Boltzmann equation in r2SCAN+rVV10, with As's mass set to 124.5 predicts that Ga₂CuAsTe₂ (I4̄m2) (temperature: 300, mass of: As, mass: 124.5) has a share of the lattice thermal conductivity that is tunnelling between modes at 300 K by the Boltzmann equation in r2SCAN, with one element's mass changed of 0.52 %, a share of the heat-carrying phonons' scattering that is by four-phonon collisions at 300 K by the Boltzmann equation in r2SCAN, with one element's mass changed of 15.1 %, a free path beyond which half of the heat is carried at 300 K by the Boltzmann equation in r2SCAN, with one element's mass changed of 204.7 nm, a lattice thermal conductivity along a at 300 K by the Boltzmann equation in r2SCAN, with one element's mass changed of 19.06 W/(m K), a lattice thermal conductivity along b at 300 K by the Boltzmann equation in r2SCAN, with one element's mass changed of 19.06 W/(m K) and a lattice thermal conductivity along c at 300 K by the Boltzmann equation in r2SCAN, with one element's mass changed of 12.29 W/(m K). Boltzmann equation in r2SCAN+rVV10, with Sn's mass set to 72.6 predicts that Bi4SnTe7 (P-3m1) (temperature: 300, mass of: Sn, mass: 72.6) has a share of the lattice thermal conductivity that is tunnelling between modes at 300 K by the Boltzmann equation in r2SCAN, with one element's mass changed of 13.50 %, a share of the heat-carrying phonons' scattering that is by four-phonon collisions at 300 K by the Boltzmann equation in r2SCAN, with one element's mass changed of 8.3 %, a free path beyond which half of the heat is carried at 300 K by the Boltzmann equation in r2SCAN, with one element's mass changed of 22.4 nm, a lattice thermal conductivity along a at 300 K by the Boltzmann equation in r2SCAN, with one element's mass changed of 1.70 W/(m K), a lattice thermal conductivity along b at 300 K by the Boltzmann equation in r2SCAN, with one element's mass changed of 1.70 W/(m K) and a lattice thermal conductivity along c at 300 K by the Boltzmann equation in r2SCAN, with one element's mass changed of 0.56 W/(m K). Boltzmann equation in r2SCAN+rVV10, with S's mass set to 79.9 predicts that Ba₄Se₃S (I4/mmm) (temperature: 300, grain: 20, mass of: S, mass: 79.9) has a share of the lattice thermal conductivity that is tunnelling between modes at 300 K by the Boltzmann equation in r2SCAN, with one element's mass changed of 3.00 %, a share of the heat-carrying phonons' scattering that is by four-phonon collisions at 300 K by the Boltzmann equation in r2SCAN, with one element's mass changed of 17.0 %, a free path beyond which half of the heat is carried at 300 K by the Boltzmann equation in r2SCAN, with one element's mass changed of 38.2 nm, a lattice thermal conductivity along a at 300 K by the Boltzmann equation in r2SCAN, with one element's mass changed of 6.68 W/(m K), a lattice thermal conductivity along b at 300 K by the Boltzmann equation in r2SCAN, with one element's mass changed of 6.68 W/(m K) and a lattice thermal conductivity along c at 300 K by the Boltzmann equation in r2SCAN, with one element's mass changed of 6.34 W/(m K). Boltzmann equation in r2SCAN, with Si's mass set to 72.6 predicts that topaz (Al₂SiO₄F₂) (temperature: 300, mass of: Si, mass: 72.6) has a share of the lattice thermal conductivity that is tunnelling between modes at 300 K by the Boltzmann equation in r2SCAN, with one element's mass changed of 2.62 %, a share of the heat-carrying phonons' scattering that is by four-phonon collisions at 300 K by the Boltzmann equation in r2SCAN, with one element's mass changed of 2.1 %, a free path beyond which half of the heat is carried at 300 K by the Boltzmann equation in r2SCAN, with one element's mass changed of 102.6 nm, a lattice thermal conductivity along a at 300 K by the Boltzmann equation in r2SCAN, with one element's mass changed of 26.78 W/(m K), a lattice thermal conductivity along b at 300 K by the Boltzmann equation in r2SCAN, with one element's mass changed of 23.21 W/(m K) and a lattice thermal conductivity along c at 300 K by the Boltzmann equation in r2SCAN, with one element's mass changed of 26.33 W/(m K). Boltzmann equation in r2SCAN, with Te's mass set to 79 gives SmNaTe₂ (R3̄m) (temperature: 300, mass of: Te, mass: 79.0) a share of the lattice thermal conductivity that is tunnelling between modes at 300 K by the Boltzmann equation in r2SCAN, with one element's mass changed of 6.00 %, a share of the heat-carrying phonons' scattering that is by four-phonon collisions at 300 K by the Boltzmann equation in r2SCAN, with one element's mass changed of 15.0 %, a free path beyond which half of the heat is carried at 300 K by the Boltzmann equation in r2SCAN, with one element's mass changed of 13.9 nm, a lattice thermal conductivity along a at 300 K by the Boltzmann equation in r2SCAN, with one element's mass changed of 2.35 W/(m K), a lattice thermal conductivity along b at 300 K by the Boltzmann equation in r2SCAN, with one element's mass changed of 2.35 W/(m K) and a lattice thermal conductivity along c at 300 K by the Boltzmann equation in r2SCAN, with one element's mass changed of 0.95 W/(m K). Boltzmann equation in r2SCAN, with Sc's mass set to 88.9 predicts that Al₄Sc₄O₁₁ (P1) (temperature: 300, grain: 20, mass of: Sc, mass: 88.9) has a share of the lattice thermal conductivity that is tunnelling between modes at 300 K by the Boltzmann equation in r2SCAN, with one element's mass changed of 7.25 %, a share of the heat-carrying phonons' scattering that is by four-phonon collisions at 300 K by the Boltzmann equation in r2SCAN, with one element's mass changed of 6.1 %, a free path beyond which half of the heat is carried at 300 K by the Boltzmann equation in r2SCAN, with one element's mass changed of 77.8 nm, a lattice thermal conductivity along a at 300 K by the Boltzmann equation in r2SCAN, with one element's mass changed of 8.62 W/(m K), a lattice thermal conductivity along b at 300 K by the Boltzmann equation in r2SCAN, with one element's mass changed of 8.50 W/(m K) and a lattice thermal conductivity along c at 300 K by the Boltzmann equation in r2SCAN, with one element's mass changed of 7.81 W/(m K). Boltzmann equation in r2SCAN, with Si's mass set to 69.7 predicts that stannite ZnCu₂SiTe₄ (temperature: 300, mass of: Si, mass: 69.7) has a share of the lattice thermal conductivity that is tunnelling between modes at 300 K by the Boltzmann equation in r2SCAN, with one element's mass changed of 1.00 %, a share of the heat-carrying phonons' scattering that is by four-phonon collisions at 300 K by the Boltzmann equation in r2SCAN, with one element's mass changed of 15.0 %, a free path beyond which half of the heat is carried at 300 K by the Boltzmann equation in r2SCAN, with one element's mass changed of 161.3 nm, a lattice thermal conductivity along a at 300 K by the Boltzmann equation in r2SCAN, with one element's mass changed of 9.57 W/(m K), a lattice thermal conductivity along b at 300 K by the Boltzmann equation in r2SCAN, with one element's mass changed of 9.57 W/(m K) and a lattice thermal conductivity along c at 300 K by the Boltzmann equation in r2SCAN, with one element's mass changed of 7.93 W/(m K). Boltzmann equation in r2SCAN+D4, with Hf's mass set to 60 predicts that 1T-hafnium disulfide (temperature: 300, mass of: Hf, mass: 60.0) has a share of the lattice thermal conductivity that is tunnelling between modes at 300 K by the Boltzmann equation in r2SCAN, with one element's mass changed of 0.62 %, a share of the heat-carrying phonons' scattering that is by four-phonon collisions at 300 K by the Boltzmann equation in r2SCAN, with one element's mass changed of 6.3 %, a free path beyond which half of the heat is carried at 300 K by the Boltzmann equation in r2SCAN, with one element's mass changed of 73.4 nm, a lattice thermal conductivity along a at 300 K by the Boltzmann equation in r2SCAN, with one element's mass changed of 24.24 W/(m K), a lattice thermal conductivity along b at 300 K by the Boltzmann equation in r2SCAN, with one element's mass changed of 24.24 W/(m K) and a lattice thermal conductivity along c at 300 K by the Boltzmann equation in r2SCAN, with one element's mass changed of 2.57 W/(m K). Boltzmann equation in r2SCAN+D4, with Al's mass set to 69.7 gives AlSe (aluminum monoselenide) (R3m) (temperature: 300, mass of: Al, mass: 69.7) a share of the lattice thermal conductivity that is tunnelling between modes at 300 K by the Boltzmann equation in r2SCAN, with one element's mass changed of 0.15 %, a share of the heat-carrying phonons' scattering that is by four-phonon collisions at 300 K by the Boltzmann equation in r2SCAN, with one element's mass changed of 10.0 %, a free path beyond which half of the heat is carried at 300 K by the Boltzmann equation in r2SCAN, with one element's mass changed of 109.6 nm, a lattice thermal conductivity along a at 300 K by the Boltzmann equation in r2SCAN, with one element's mass changed of 27.53 W/(m K), a lattice thermal conductivity along b at 300 K by the Boltzmann equation in r2SCAN, with one element's mass changed of 27.53 W/(m K) and a lattice thermal conductivity along c at 300 K by the Boltzmann equation in r2SCAN, with one element's mass changed of 1.55 W/(m K). Boltzmann equation in r2SCAN, with Ga's mass set to 27 gives chalcopyrite copper gallium telluride (temperature: 300, mass of: Ga, mass: 27.0) a share of the lattice thermal conductivity that is tunnelling between modes at 300 K by the Boltzmann equation in r2SCAN, with one element's mass changed of 1.22 %, a share of the heat-carrying phonons' scattering that is by four-phonon collisions at 300 K by the Boltzmann equation in r2SCAN, with one element's mass changed of 15.5 %, a free path beyond which half of the heat is carried at 300 K by the Boltzmann equation in r2SCAN, with one element's mass changed of 145.2 nm, a lattice thermal conductivity along a at 300 K by the Boltzmann equation in r2SCAN, with one element's mass changed of 11.06 W/(m K), a lattice thermal conductivity along b at 300 K by the Boltzmann equation in r2SCAN, with one element's mass changed of 11.06 W/(m K) and a lattice thermal conductivity along c at 300 K by the Boltzmann equation in r2SCAN, with one element's mass changed of 10.40 W/(m K). Boltzmann equation in r2SCAN, with Ti's mass set to 118.7 gives Ti₃Ca₂O₈ (C2/m) (temperature: 300, mass of: Ti, mass: 118.7) a share of the lattice thermal conductivity that is tunnelling between modes at 300 K by the Boltzmann equation in r2SCAN, with one element's mass changed of 22.64 %, a share of the heat-carrying phonons' scattering that is by four-phonon collisions at 300 K by the Boltzmann equation in r2SCAN, with one element's mass changed of 24.4 %, a free path beyond which half of the heat is carried at 300 K by the Boltzmann equation in r2SCAN, with one element's mass changed of 12.6 nm, a lattice thermal conductivity along a at 300 K by the Boltzmann equation in r2SCAN, with one element's mass changed of 2.43 W/(m K), a lattice thermal conductivity along b at 300 K by the Boltzmann equation in r2SCAN, with one element's mass changed of 2.63 W/(m K) and a lattice thermal conductivity along c at 300 K by the Boltzmann equation in r2SCAN, with one element's mass changed of 3.21 W/(m K). Boltzmann equation in r2SCAN, with Si's mass set to 72.6 gives ZnSiAsP (I212121) (temperature: 300, mass of: Si, mass: 72.6) a share of the lattice thermal conductivity that is tunnelling between modes at 300 K by the Boltzmann equation in r2SCAN, with one element's mass changed of 0.41 %, a share of the heat-carrying phonons' scattering that is by four-phonon collisions at 300 K by the Boltzmann equation in r2SCAN, with one element's mass changed of 7.0 %, a free path beyond which half of the heat is carried at 300 K by the Boltzmann equation in r2SCAN, with one element's mass changed of 277.8 nm, a lattice thermal conductivity along a at 300 K by the Boltzmann equation in r2SCAN, with one element's mass changed of 22.61 W/(m K), a lattice thermal conductivity along b at 300 K by the Boltzmann equation in r2SCAN, with one element's mass changed of 23.04 W/(m K) and a lattice thermal conductivity along c at 300 K by the Boltzmann equation in r2SCAN, with one element's mass changed of 22.79 W/(m K). Boltzmann equation in r2SCAN, with Be's mass set to 24.3 predicts that chalcopyrite SnBeAs₂ (temperature: 300, mass of: Be, mass: 24.3) has a share of the lattice thermal conductivity that is tunnelling between modes at 300 K by the Boltzmann equation in r2SCAN, with one element's mass changed of 0.52 %, a share of the heat-carrying phonons' scattering that is by four-phonon collisions at 300 K by the Boltzmann equation in r2SCAN, with one element's mass changed of 7.7 %, a free path beyond which half of the heat is carried at 300 K by the Boltzmann equation in r2SCAN, with one element's mass changed of 220.6 nm, a lattice thermal conductivity along a at 300 K by the Boltzmann equation in r2SCAN, with one element's mass changed of 24.21 W/(m K), a lattice thermal conductivity along b at 300 K by the Boltzmann equation in r2SCAN, with one element's mass changed of 24.21 W/(m K) and a lattice thermal conductivity along c at 300 K by the Boltzmann equation in r2SCAN, with one element's mass changed of 21.72 W/(m K). Boltzmann equation in r2SCAN+rVV10, with Si's mass set to 118.7 predicts that ZrSiTe₄ (Cmc2₁) (temperature: 300, mass of: Si, mass: 118.7) has a share of the lattice thermal conductivity that is tunnelling between modes at 300 K by the Boltzmann equation in r2SCAN, with one element's mass changed of 1.00 %, a share of the heat-carrying phonons' scattering that is by four-phonon collisions at 300 K by the Boltzmann equation in r2SCAN, with one element's mass changed of 4.0 %, a free path beyond which half of the heat is carried at 300 K by the Boltzmann equation in r2SCAN, with one element's mass changed of 55.4 nm, a lattice thermal conductivity along a at 300 K by the Boltzmann equation in r2SCAN, with one element's mass changed of 8.09 W/(m K), a lattice thermal conductivity along b at 300 K by the Boltzmann equation in r2SCAN, with one element's mass changed of 1.05 W/(m K) and a lattice thermal conductivity along c at 300 K by the Boltzmann equation in r2SCAN, with one element's mass changed of 3.22 W/(m K). Boltzmann equation in r2SCAN, with Se's mass set to 32.1 predicts that Mg₄Se₃S (R3m) (temperature: 300, mass of: Se, mass: 32.1) has a share of the lattice thermal conductivity that is tunnelling between modes at 300 K by the Boltzmann equation in r2SCAN, with one element's mass changed of 1.05 %, a share of the heat-carrying phonons' scattering that is by four-phonon collisions at 300 K by the Boltzmann equation in r2SCAN, with one element's mass changed of 12.7 %, a free path beyond which half of the heat is carried at 300 K by the Boltzmann equation in r2SCAN, with one element's mass changed of 72.3 nm, a lattice thermal conductivity along a at 300 K by the Boltzmann equation in r2SCAN, with one element's mass changed of 25.84 W/(m K), a lattice thermal conductivity along b at 300 K by the Boltzmann equation in r2SCAN, with one element's mass changed of 25.84 W/(m K) and a lattice thermal conductivity along c at 300 K by the Boltzmann equation in r2SCAN, with one element's mass changed of 22.93 W/(m K). Boltzmann equation in r2SCAN+rVV10, with Al's mass set to 112.4 predicts that defect chalcopyrite CdAl2Te4 (I-4) (temperature: 300, mass of: Al, mass: 112.4) has a share of the lattice thermal conductivity that is tunnelling between modes at 300 K by the Boltzmann equation in r2SCAN, with one element's mass changed of 1.00 %, a share of the heat-carrying phonons' scattering that is by four-phonon collisions at 300 K by the Boltzmann equation in r2SCAN, with one element's mass changed of 11.0 %, a free path beyond which half of the heat is carried at 300 K by the Boltzmann equation in r2SCAN, with one element's mass changed of 83.9 nm, a lattice thermal conductivity along a at 300 K by the Boltzmann equation in r2SCAN, with one element's mass changed of 3.40 W/(m K), a lattice thermal conductivity along b at 300 K by the Boltzmann equation in r2SCAN, with one element's mass changed of 3.40 W/(m K) and a lattice thermal conductivity along c at 300 K by the Boltzmann equation in r2SCAN, with one element's mass changed of 4.15 W/(m K).